Calculated properties

alpha-cristobalite SiO2 (101) surface bearing 4.9 F per square nanometre, ligand transfer F* + BI3 → I* + BFI2, which hands I to a top Si atom (originally bonded to 3 O and 1 F), simulation cell with a 1.63 nm² cross-section parallel to the surface; transition-state theory on ωB97M-V//r²SCAN+rVV10 (remark: r2SCAN+rVV10 missed its lab check on barriers); log10 of the rate of crossing the barrier in s⁻¹ (from the gas at 1 Torr, per free site, 150 °C): -12.4; log10 of the rate of crossing the barrier in s⁻¹ (from the gas at 1 Torr, per free site, 250 °C): -10.0; log10 of the rate of crossing the barrier in s⁻¹ (from the gas at 1 Torr, per free site, 350 °C): -8.4; log10 of the rate constant of crossing the barrier in s⁻¹ (from the adsorbed state, 150 °C): -4.8; log10 of the rate constant of crossing the barrier in s⁻¹ (from the adsorbed state, 250 °C): -1.6; log10 of the rate constant of crossing the barrier in s⁻¹ (from the adsorbed state, 350 °C): 0.6
ZnTe (F-43m) with 6.25% of the Zn atoms replaced by Cu (1.1×10²¹ cm⁻³), ordered neutral dopants, r2SCAN+rVV10 lattice parameters of the pristine host, spin-orbit coupling neglected; HSE06 on r²SCAN geometries (remark: not checked against measurements); number of free holes per dopant: 1; calculated band gap of the undoped host: 2.283 eV
clean TiO2 anatase (101), ordered monolayer of the thiol C6H5F9S (R-SH → RS* + H*, R = 1H,1H,2H,2H-perfluorohexyl, H* on a surface anion); optB88-vdW on rev-vdW-DF2 geometries (remark: this kind of calculation missed its lab check; at one density or more, protons moved, so the layer isn't quite the equation's product); packing density with the lowest energy per molecule (out of 2.07, 2.58 and 3.45): 2.58 molecules/nm²
grain-boundary diffusion of C in the Σ9 (114)[1-10] symmetric tilt boundary of bcc Mo; PBEsol (remark: the same calculation in r2SCAN missed its lab check); activation energy including any defect formation (along [1-10]): 1.77 eV; activation energy including any defect formation (along [22-1]): 3.57 eV; activation energy in the easiest direction minus the bulk's: 0.44 eV; activation energy in the easiest direction minus the bulk's, plus the segregation energy: -2.33 eV
RhAl (rhodium aluminide) in No. 221, Ag dissolved, chemical-potential range limited by precipitation of the pure elements or by vacancies forming spontaneously, without other compounds as competing phases; r²SCAN (remark: this method missed its lab check; this route is in doubt); equilibrium activation energy of diffusion by Rh vacancies, from its most stable site (Rh-rich): 7.60 eV; equilibrium activation energy of diffusion by Rh vacancies, from its most stable site (Al-rich): 3.34 eV
amorphous mixed oxide of indium, gallium and zinc in the atomic proportions 2:3:1, In atom (with a share of the trapped electrons; neighbours O at 2.12, 2.22, 2.30 and 2.40 Å; nearest metal Ga at 2.75 Å; 1.8 Å from the defect) at an O vacancy (charge 0; the missing O was bonded to 1 In, 1 Ga and 1 Zn; nearest metals In at 1.8 Å, Ga at 2.0 Å, Zn at 2.2 Å, In at 3.3 Å and In at 3.5 Å); r²SCAN (remark: such values missed their lab check, which had only other elements; a learned potential made the glass; includes a lasting rearrangement of the glass); quadrupole coupling C_Q of ¹¹⁵In: -342 MHz; field-gradient asymmetry η: 0.35
reaction Rh(MeCp)(chd)* + O* → Rh(cyclo[CH2CHCHCHCHCH])(MeCp)* + OH* on Rh(111) precovered with 7.6 O per nm², 1.57 nm² cell, chd: 1,3-cyclohexadiene; r²SCAN+rVV10//rev-vdW-DF2 (remark: the same calculation in rev-vdW-DF2 missed its lab check on clean surfaces' barriers; the layer has a lower arrangement that the search missed; the layer rearranges into a higher form than its reference, and a lower one may exist; the search may have missed a lower arrangement of the layer; the slab's lower magnetic state isn't used; it binds differently on the clean surface; the clean surface's cell may differ in width); energy of the transition state less that on the clean surface, both relative to the gas: 0.47 eV
Sb replacing Si at the CoSi2(111)/w-AlN(000-1) coincidence interface (Si-terminated CoSi2, N-terminated AlN), Γ = 1/1.10 atoms/nm², 9:13 interface supercell, twisted by 13.9°, AlN lattice strained 0.7% and 0.7%; PBEsol (remark: the same calculation in r2SCAN missed its lab check; an idealized interface, with no sites tried inside the AlN; the conductor would break within itself first); Rice-Wang change in the work of separation per solute atom (negative if embrittling) (solute on the CoSi2 fracture surface): -1.17 eV
H interstitial at SiO2/polar Al0.25Ga0.75N interfaces, 2.4 Å into the amorphous SiO2 from interface 1, the metal face, (0001), of Al0.25Ga0.75N against SiO2, bonded to 1 O at charge +1, bonded to 1 Al + 1 Si at charge -1; HSE06 (remark: one site in one model; its depth differs with its charge; this method missed its lab check); transition level above valence band of Al0.25Ga0.75N (+1/-1): 2.82 eV; transition level below conduction band of Al0.25Ga0.75N (+1/-1): 0.90 eV; transition level above valence band of amorphous SiO2 (+1/-1): 3.83 eV; transition level below conduction band of amorphous SiO2 (+1/-1): 3.65 eV
monoclinic hafnium(IV) oxide in No. 14, nitrogen–vacancy defect pair (NO–VO), O sites: CN = 4 to Hf, d_avg = 2.20 Å, and CN = 4 to Hf, d_avg = 2.20 Å, M = 0 μB (q = -1), 1 μB (q = -2), metastable at q = -2; DD-r²SCAN (remark: the pair isn't bound at some charges; from an extrapolated curve; such values missed their lab check); relaxation energy (charge -2, from the geometry of charge -1): 0.74 eV; Huang Rhys factor (charge -2, from the geometry of charge -1): 19
protolytic elimination of HF from WOF4 + HBr to form WOBrF3 in the gas phase; CCSD(T)//ωB97X-D3(BJ) (remark: the same calculation in ωB97M-V missed its lab check on transition metals' reaction enthalpies); reaction enthalpy at 298 K: 24.1 kJ/mol
gaseous Te(vinyl)2, name: divinyltellurium; G0W0@ωB97X-D3(BJ)//ωB97X-D3(BJ) (remark: not checked against measurements); binding energy of occupied level 2 (counted from the highest, with levels of like energy grouped): 10.2 eV; binding energy of occupied level 3 (counted from the highest, with levels of like energy grouped): 10.9 eV; binding energy of occupied level 4 (counted from the highest, with levels of like energy grouped): 11.6 eV; binding energy of occupied level 5 (counted from the highest, with levels of like energy grouped): 14.2 eV; binding energy of occupied level 6 (counted from the highest, with levels of like energy grouped): 14.5 eV; binding energy of occupied level 7 (counted from the highest, with levels of like energy grouped): 15.5 eV